At the r2SCAN+rVV10 level, the band of the twist of NH2 bonded to two Hf (mixed with the wag of NH2 bonded to two Hf; 2 modes per cell) at the reacting site before the step N-H* + MoO2Cl2 → N-MoO2Cl* + HCl on aminated monoclinic HfO2(001), with 3.8 bridging NH2 and 3.8 bridging OH per nm² (1.1 nm² cell) (remark: such values missed their lab check in r2SCAN+rVV10) shows a harmonic wavenumber of the band's lowest mode of 682 cm-1 and a harmonic wavenumber of the band's highest mode of 692 cm-1. At the r2SCAN+rVV10 level, the reaction H2Se(g) → SeH* + H* (dissociative adsorption; SeH goes to the In atom and H to the As atom) at two bonded surface atoms (bare In and bare As) on clean InAs(110) (1.57 nm² cell) (remark: not checked against measurements) shows an adsorption energy before reaction (negative if bound) of -0.84 eV and a reaction energy (from the separated reactants to the product) of -1.07 eV. According to HSE06 on r2SCAN+rVV10 geometries, Hf0.5Zr0.5O2:Zn (Pca2₁, 3.12% cation-site substitution, 1.56% of O sites vacant for charge balance) ((111) layer, +2% biaxial strain, one quasi-random Zr16Hf15ZnO63 structure, lowest polarization-inversion path found with no constraint on the path, 32 formula units) has a computed band gap (at the transition state) of 5.54 eV. At the r2SCAN+rVV10 level, the etch step (*C)2(*CH)CH + H(g) → (*C)(*CH)CH2 + *C• (H• breaking the C-C back bond) on diamond(100)-(2×1) with H on both atoms of every dimer, one each (1.01 nm² supercell) shows a C-H distance at the transition state (a bond that the reaction forms) of 1.38 Å, a C-C distance at the transition state (a bond that the reaction breaks) of 1.84 Å and a lower bound on the transition state's imaginary frequency of 1271 cm-1. At the PBEsol ΔSCF on r2SCAN+rVV10 geometries level, a surface Si atom (bonded to 3 C, and to O of the adsorbate; level with the adsorbate-free surface's top heavy atom; one of 2 alike) beside reacted acetic acid (split into C2H3O2 (on C and Si) and H (on C)) on clean 4H-SiC (11-20) (adsorbate coverage of 0.93 per nm²) (remark: other products may be lower) shows a core-level Si 2p3/2 binding energy (from the vacuum level of the adsorbate-free surface, calibrated to one measured line) of 105.56 eV and a core-level Si 2p3/2 binding-energy shift (relative to the substrate's own line) of -0.01 eV. According to r2SCAN+rVV10//rev-vdW-DF2, Si2H6(ads) on F-precovered Mo(110) with an F areal density of 7.1 × 10^14 cm⁻² (supercell area of 1.12 nm²) (remark: the same calculation in rev-vdW-DF2 missed its lab check on clean surfaces; the layer rearranges into a higher form than its reference, and a lower one may exist; an adsorbate has partly split; an adsorbed state may be short-lived; it may split as it lands) has an adsorption energy (negative if bound) of -4.39 eV. According to r2SCAN, a Ga atom (bonded to 4 O; to 5 O without the defect; 3.90 Å from the defect) at an O vacancy holding one H (charge +1; as H on metal; the missing O was bonded to 1 In, 1 Ga and 2 Zn; nearest metals Zn at 1.9 Å, Zn at 2.0 Å, Ga at 2.1 Å, In at 2.4 Å and In at 3.3 Å) in amorphous In-Ga-Zn oxide (In:Ga:Zn = 2:3:1) (remark: not checked against measurements; a learned potential made the glass; without the cell's charged background, about 0.2 eV higher per unit of positive charge; with the core hole its sign may differ) has an initial-state Ga 1s binding-energy shift (relative to its element's mean in the defect-free film) of -0.13 eV and an initial-state Ga 1s binding-energy shift (relative to the same atom without the defect) of -0.16 eV. According to LAK ΔSCF on r2SCAN geometries, an O atom (neighbours Ga at 1.93 Å (which has 3 O), Zn at 1.96 Å (4 O), In at 2.13 Å (5 O), Zn at 2.25 Å (5 O); 3.06 Å from the defect) at an O vacancy (charge 0; the missing O was bonded to 2 Ga and 1 Zn; nearest metals Ga at 1.5 Å, Ga at 1.7 Å, Zn at 2.0 Å, Zn at 3.5 Å and Ga at 3.6 Å) in amorphous phase of In-Ga-Zn-O with 1:1:2 cation stoichiometry (remark: not checked against measurements; a learned potential made the glass) has a core-level O 1s binding-energy shift (relative to its element's mean in the defect-free film) of -0.20 eV. According to HSE06, Fe_Ga in Ga7AlAs8 [F-43m] (ordered alloy, 24g site, CN = 4 (As), mean bond 2.46 Å) (remark: spin-orbit coupling matters here, and is left out; less sure for a partly filled d or f shell; this method missed its lab check) has a transition level above valence band (0/-1) of 0.42 eV and a transition level below conduction band (0/-1) of 1.06 eV. At the DD-RSH-CAM level, a vanadium dopant on a Nb site in B-Nb2O5 (remark: this charge state isn't settled) shows a distance from the V atom to its nearest neighbour, O (charge 0) of 1.59 Å, a displacement of the V atom from the lattice site (charge 0) of 0.03 Å, a distance from the V atom to its nearest neighbour, O (charge -1) of 1.63 Å, a displacement of the V atom from the lattice site (charge -1) of 0.10 Å, a distance from the V atom to its nearest neighbour, O (charge -2) of 1.92 Å and a displacement of the V atom from the lattice site (charge -2) of 0.17 Å. According to G₀W₀@r2SCAN + r2SCAN relaxation energies, Pt on Ba's site in rhombohedral BaTiO3 [R3m] (remark: spin-orbit coupling matters here, and is left out; less sure for a partly filled d or f shell; an unsure finite-size correction; the carriers may be the host's own; a charge may not be stable; the host's gap is unsure; a doubtful quasiparticle; not converged with the cell's size; not checked against measurements) has a transition level above valence band (+6/+5) of 0.21 eV. According to HSE06, Se on As's site next to interstitial H in zinc-blende GaAs [F-43m] (in its lowest form at each charge) (remark: the pair may not be bound) has a transition level above the valence band top at a hydrostatic volume change of -1.5% (+2/0) of 0.304 eV, a transition level above the valence band top at a hydrostatic volume change of +1.5% (+2/0) of 0.378 eV, a transition level above the valence band top at -2% biaxial strain in the (001) plane in the most favourable orientation (+2/0) of 0.211 eV, a transition level above the valence band top at +2% biaxial strain in the (001) plane in the most favourable orientation (+2/0) of 0.266 eV, a transition level above the valence band top at -1% strain under uniaxial stress along [110] in the most favourable orientation (+2/0) of 0.273 eV and a transition level above the valence band top at +1% strain under uniaxial stress along [110] in the most favourable orientation (+2/0) of 0.327 eV. At the PBEsol ΔSCF on r2SCAN geometries level, F_O-Si_La in hexagonal La2O3 (charge 0, on the O site with 4 La at 2.37 to 2.45 Å, atom: F with 3 La at 2.46 to 2.50 Å and 3 O at 2.80 to 3.08 Å, part of the defect) (remark: such values missed their lab check, which had only other elements) shows a core-level F 1s binding-energy shift (relative to F on O's site at charge +1) of -0.61 eV. At the LC-ωPBE-D3(BJ)/SMD//B3LYP-D4 level, hydrolytic cleavage of the silicon–oxygen bond of the SiO2 model compound SiF3-OSi(OH)3 by H2O in an aqueous medium (associative mechanism, in pure water, 6 extra water molecules treated explicitly) (remark: this method missed its lab check; in ωB97M-V/SMD it lies below a neighboring minimum, so is no barrier from that side) shows a Gibbs energy of the second transition state relative to the separated reactants (H transfer, 25 °C) of -11.5 kJ/mol. At the HSE06 ΔSCF on r2SCAN geometries level, a metal with a share of the trapped electrons at an O vacancy holding one H (charge -1; with two electrons trapped on metals) in amorphous In-Ga-Zn oxide (In:Ga:Zn = 1:1:4) (remark: not checked against measurements; a learned potential made the glass; without the cell's charged background, about 0.2 eV higher per unit of positive charge; most sites may ionize in a larger cell; some sites include a lasting rearrangement of the glass; most sites are probably less stable than at charge +1) shows a core-level Zn 2p binding-energy shift (relative to its element's mean in the defect-free film, lowest of 14 sites where that is Zn) of -0.42 eV, a core-level Zn 2p binding-energy shift (relative to its element's mean in the defect-free film, highest of 14 sites where that is Zn) of 0.33 eV and a core-level Zn 2p binding-energy shift (relative to its element's mean in the defect-free film, mean over the 9 sites where it's bonded to 3 O) of -0.07 eV. At the r2SCAN level, an O atom (bonded to 2 Ga and 1 Zn; 3.15 Å from the defect) at an O vacancy (charge 0; the missing O was bonded to 2 Ga and 1 Zn; nearest metals Ga at 1.5 Å, Ga at 1.7 Å, Zn at 2.5 Å, Ga at 3.5 Å and Ga at 3.8 Å) in amorphous Ga-Zn oxide (Ga:Zn = 1:1) (remark: such values missed their lab check; a learned potential made the glass) shows a quadrupole coupling C_Q of ¹⁷O of 6.29 MHz and a field-gradient asymmetry η of 0.35. According to PBEsol ΔSCF on HSE06 geometries, an Al atom (bonded to 2 O at 1.70 to 1.85 Å and 2 As at 2.43 to 2.52 Å; 2.1 Å from the defect's centre; 0.9 Å into the amorphous Al2O3 from the interface) at an O vacancy (charge 0; 1.0 Å into the amorphous Al2O3 from the interface) in a stack of Al2O3 on the As-terminated (001) face of In0.5Ga0.5As (remark: atoms' shifts narrowly missed their lab check; one small model of the interface; the alloy is an ordered stand-in; includes a wider rearrangement of the stack; the frozen core made Al's shifts 12% off in test molecules) has a core-level Al 2p binding-energy shift (relative to the same atom without the defect) of -0.88 eV, an initial-state part of the Al 2p shift (relative to the same atom without the defect) of -0.66 eV and a final-state (screening) part of the Al 2p shift (relative to the same atom without the defect) of -0.22 eV. At the PBEsol level, an unsupported Ø 0.61 nm nanowire with [110] axial orientation, made of Ni [Fm-3m] (7 atoms/cell, 300 K, I ∥ wire axis) (remark: not checked against measurements) shows a ballistic conductance of 8.44 G₀, a ballistic conductance per cross-sectional area of 2.20 ×10¹⁵ S/m², a ratio to the bulk's ballistic conductance per area of 1.16, a ratio to the bulk's conductivity (at the same constant relaxation time) of 1.07 and a share of the ballistic conductance in the majority spin channel of 30 %. According to LAK on r2SCAN geometries, an In atom (bonded to 5 O; 3.22 Å from the defect) at an O vacancy with two H 4.1 and 4.2 Å away (charge 0; as two H on metals; the missing O was bonded to 4 In; the metals nearest to the vacant site are In at 2.3 Å, In at 2.6 Å, In at 2.6 Å, In at 2.8 Å and Zn at 3.0 Å) in amorphous In-Zn-O with In:Zn = 1:2 (remark: such values missed their lab check, which had only other elements; a learned potential made the glass) has a quadrupole coupling C_Q of ¹¹⁵In of -281 MHz. According to rev-vdW-DF2, Mo(PF3)6 at Si-terminated MoSi2(112) (tetragonal polymorph) precovered by 1.8 PF3 per nm² (supercell area of 1.65 nm²) (remark: the layer rearranges into a lower form than its reference) has a longest Mo-P bond length within the adsorbate of 2.38 Å and a longest F-P bond length within the adsorbate of 1.58 Å. According to RPBE//rev-vdW-DF2, Cu(dmap)2 adsorbed on Al-terminated θ-CuAl2(001) precovered with 2.7 C2H5 per nm² (1.83 nm² cell, dmap: 1-dimethylamino-2-propoxide) (remark: the same calculation in rev-vdW-DF2 missed its lab check on clean surfaces; the surface itself rearranges; an adsorbed state may be short-lived; a bond is so stretched that an adsorbate may be little more than its pieces) has a change in adsorption energy from the clean surface (positive if weaker) of 1.05 eV. At the HSE06 level, N_O defect near the interface between amorphous SiO2 and the amorphous InGaZnO4 beneath it (interface 1, depth 1.3 Å into a-SiO2, CN(Si) = 2, CN(Zn) = 1) (remark: one site in one model; this method missed its lab check) shows an isotropic N-14 hyperfine coupling of the atom with the most spin (charge state 0) of 29.0 MHz. According to harmonic transition-state theory on r2SCAN+rVV10//rev-vdW-DF2, RhCl(CO)2* + Al* → Rh(CO)2* + AlCl* on Rh(111) predosed to 11.9 Al per nm² (supercell area of 1.01 nm²) (remark: the same calculation in rev-vdW-DF2 missed its lab check on clean surfaces' barriers; a bond is so stretched that an adsorbate may be little more than its pieces; an adsorbed state may be short-lived; it may split as it lands; the surface itself rearranges; the layer rearranges into a higher form than its reference, and a lower one may exist; the search may have missed a lower arrangement of the layer; the barrier may be too low, as DFT didn't follow the whole path; no saddle, as the path falls straight to the products; the slab's lower magnetic state isn't used; may be too fast, as any rise to the separated fragments isn't counted) has a log10 of the forward rate constant in s⁻¹ (200 °C, per site at unit coverages) of 13.0, a log10 of the forward rate constant in s⁻¹ (300 °C, per site at unit coverages) of 13.1 and a log10 of the forward rate constant in s⁻¹ (400 °C, per site at unit coverages) of 13.1. According to r2SCAN+rVV10, a free-standing ZrO2 slab (parent phase: polar orthorhombic Pca21, orientation: (011), cation layers: 8) (biaxially strained by -3%, bare surfaces, polar axis [001]) (remark: not checked against measurements) has an energy of the equally strained crystal that it was cut from relative to the bulk monoclinic (P21/c) phase without strain of 107.6 meV per cation. At the PBEsol ΔSCF on HSE06 geometries level, an O atom (bonded to 1 Si at 1.70 Å and 2 Al at 1.78 to 1.86 Å; 4.0 Å from the defect's centre; 0.6 Å into the amorphous Al2O3 from the interface) at an O vacancy with added 2 H (charge +4; 2.4 Å into the amorphous Al2O3 from the interface) in a stack of amorphous Al2O3 on amorphous SiO2 (remark: atoms' shifts narrowly missed their lab check; one small model of the interface; includes a wider rearrangement of the stack; an unsure alignment; atoms move off their sites; the passivant doesn't stay bonded at the defect) shows a core-level O 1s binding-energy shift (relative to the same atom without the defect) of 1.74 eV, an initial-state part of the O 1s shift (relative to the same atom without the defect) of 1.79 eV and a final-state (screening) part of the O 1s shift (relative to the same atom without the defect) of -0.05 eV. At the HSE06 level, Ir_Cd in Mg3CdTe4 [P-43m] (alloy with ordered site occupancies) shows a lowest stable charge of -1 e. At the PBEsol level, cluster of 5 Sb atoms on Ir(111) (best structure from the search, no reaction with the substrate) (remark: the same calculation in r2SCAN+rVV10 missed its lab check) shows a binding energy per atom against isolated adatoms (positive if bound) of -0.15 eV, an energy to detach one atom as an isolated adatom of -0.26 eV, a binding energy per atom against free atoms (positive if bound) of 4.82 eV and an energy to split into adsorbed clusters of 3 and 2 atoms of -0.45 eV. According to HSE06 on r2SCAN geometries, an O atom (bonded to 4 In; 3.10 Å from the defect) at interstitial H (charge -1; as a hydroxyl; nearest metals In at 2.5 Å, In at 2.7 Å, In at 2.9 Å, In at 2.9 Å and In at 3.1 Å) in am-In2O3 (remark: such values missed their lab check; a learned potential made the glass; the structure isn't a minimum in HSE06; it may ionize in a larger cell; metals trap two of the electrons, and in HSE06 such forms are almost never as stable as charge +1) has a quadrupole coupling C_Q of ¹⁷O of -3.21 MHz. At the r2SCAN level, Be migration by the vacancy mechanism in Ti2CN [I41/amd] (an ordered alloy, on Ti's site, paired with a vacancy of Ti) shows a Bader charge of Be (in the lowest state) of 1.71 e, a magnetic moment of Be (in the lowest state) of 0 μB, a relaxation volume (in the lowest state) of -3.3 Å³, a shortest Be-N distance (in the lowest state) of 1.69 Å and a shortest Be-C distance (in the lowest state) of 1.78 Å. According to rev-vdW-DF2//r2SCAN+rVV10, the etch step (*O)SiF3 + HF(g) + H2O(g) → *OH + H2O(g) + SiF4(g) (HF breaking the last Si-O back bond, with H2O as the proton's relay; once the site has reacted with 2 HF) on α-quartz SiO2(10-10) with 7.6 vicinal silanols per 100 Å² (cell area 1.31 nm²) (remark: r2SCAN+rVV10 missed its lab check on barriers; a higher saddle may lie on the way; a lower path may exist; the saddle covers only a later part of the step; the saddle covers only part of the step) has a reverse barrier (from the adsorbed products) of 0.76 eV. According to r2SCAN, a Ga atom (bonded to 4 O; 3.92 Å from the defect) at interstitial H (charge -1; as a hydroxyl; nearest metals Zn at 2.6 Å, Zn at 2.7 Å, In at 3.0 Å, Ga at 3.5 Å and In at 3.8 Å) in amorphous InGaZnO4 of low density (4.75 g/cm³) (remark: such values missed their lab check; a learned potential made the glass; the structure isn't a minimum in HSE06; metals trap two of the electrons, and in HSE06 such forms are almost never as stable as charge +1; includes a lasting rearrangement of the glass; the sign means little, as η is near 1) has a quadrupole coupling C_Q of ⁷¹Ga of -11.8 MHz and a field-gradient asymmetry η of 0.99. According to r2SCAN, an In atom (neighbours O at 2.06, 2.13, 2.19, 2.22 and 2.22 Å; nearest metal Ga at 3.04 Å; 1.96 Å from the defect) at an O vacancy (charge +2; the missing O was bonded to 2 In, 1 Ga and 1 Zn; nearest metals In at 2.0 Å, Ga at 2.1 Å, In at 2.6 Å, Zn at 2.8 Å and Zn at 3.2 Å) in amorphous phase of In-Ga-Zn-O with 3:1:2 cation stoichiometry (remark: such values missed their lab check, which had only other elements; a learned potential made the glass; includes a lasting rearrangement of the glass) has a quadrupole coupling C_Q of ¹¹⁵In of -81 MHz and a field-gradient asymmetry η of 0.71.